Calculated properties

At the r2SCAN+U level, FeOsO4 (C2/m) shows a bulk modulus of 210 GPa. According to r²SCAN, Mn2Fe2Tc2O9 (P-3c1) has a bulk modulus of 187 GPa. At the r²SCAN level, CsCl-type BeTi shows a bulk modulus of 130 GPa. According to r2SCAN+U, monoclinic Sc4FeMn3Cu4Lu4O20 (Cm) has a bulk modulus of 158 GPa. According to r2SCAN+rVV10, hexagonal SrAs2O6 (P63/mcm) has a bulk modulus of 129 GPa. At the r2SCAN+rVV10 level, triclinic Sn3Pb5TiRb2Cs10S4 (P-1) shows a bulk modulus of 11 GPa. According to r2SCAN+U, rhombohedral Cu3MgGeTc3O12 (R3) has a bulk modulus of 218 GPa. According to r2SCAN+rVV10, monoclinic Ni-Cu-Cd-Zn compound Ni3CuCd4Zn4 (Pm) has a bulk modulus of 122 GPa. At the r²SCAN level, Mg4Ti3VN8 (R-3m) shows a bulk modulus of 215 GPa. At the r²SCAN level, tetragonal Ta-Mn compound TaMn (P4/nmm) shows a bulk modulus of 136 GPa. According to r²SCAN, orthorhombic Y2Fe4SnGe3 (yttrium iron tin germanide) (Amm2) has a bulk modulus of 101 GPa. At the r2SCAN+rVV10 level, orthorhombic Si3PF (Cmc21) shows a bulk modulus of 36 GPa. At the r²SCAN level, rhombohedral Ba3V2O8 (barium vanadium oxide) (R-3m) shows a bulk modulus of 79 GPa. According to GGA-PBEsol, orthorhombic Sc3MnC4 (scandium manganese carbide) (Immm) has a bulk modulus of 187 GPa. At the r2SCAN+U level, monoclinic MnVO4 (manganese vanadium oxide) (Cm) shows a bulk modulus of 102 GPa. According to r2SCAN+U, monoclinic MnLi3O2F2 (Cc) has a bulk modulus of 94 GPa. According to r2SCAN+U, monoclinic FePdF5 (iron palladium fluoride) (C2/c) has a bulk modulus of 54 GPa. According to r2SCAN+U+rVV10, orthorhombic MnZnGeO4 (Pnma) has a bulk modulus of 133 GPa. At the GGA-PBEsol level, tetragonal Ni-Pd compound Ni2Pd3 (P4/nmm) shows a bulk modulus of 209 GPa. According to r²SCAN, orthorhombic Be2BO6N (Pma2) has a bulk modulus of 91 GPa. According to r²SCAN, monoclinic Mg2Ge2O6 (C2) has a bulk modulus of 71 GPa. When Mg2Ge2O6 (ilmenite structure, R-3) is measured, the bulk modulus is 187 GPa (isothermal, pressure derivative assumed 4, static compression). According to r²SCAN, trigonal Gd3In5O12 (gadolinium indium oxide) (P-3m1) has a bulk modulus of 157 GPa. At the r2SCAN+U level, tetragonal CsNiO2 (cesium nickel oxide) (I-42d) shows a bulk modulus of 69 GPa. At the GGA-PBEsol level, cubic Fe4GaS8 (iron gallium sulfide) (F-43m) shows a bulk modulus of 91 GPa. According to r2SCAN+U, monoclinic LiMoO3 (lithium molybdenum oxide) (Cc) has a bulk modulus of 138 GPa. At the r²SCAN level, orthorhombic Mn2CoGe (manganese cobalt germanide) (Imm2) shows a bulk modulus of 115 GPa. At the r²SCAN level, Al3VO7 (R3m) shows a bulk modulus of 169 GPa. According to r²SCAN, triclinic BiInO3 (bismuth indium oxide) (P-1) has a bulk modulus of 82 GPa. At the r2SCAN+U+rVV10 level, monoclinic Fe2OCl4 (C2/m) shows a bulk modulus of 20 GPa. According to r2SCAN+U, monoclinic Ti2O3 (titanium oxide) (C2/c) has a bulk modulus of 194 GPa. Experiment gives Ti2O3 (R-3c) a bulk modulus of 207.6 GPa (adiabatic). At the r²SCAN level, V11Mn8Al5 (P4/mmm) shows a bulk modulus of 108 GPa. At the r2SCAN+U level, monoclinic Fe5Ga3O12 (iron gallium oxide) (Cm) shows a bulk modulus of 170 GPa.